Calculated properties

## Pt2Ga [P63/mmc]
PET-OMat-S (machine-learned potential) results
elastic constant C44: 33.09 GPa
Poisson's ratio (Hill average): 0.429
longitudinal speed of sound in a polycrystal: 3.763 km/s
transverse speed of sound in a polycrystal: 1.329 km/s
elastic Debye temperature: 180.8 K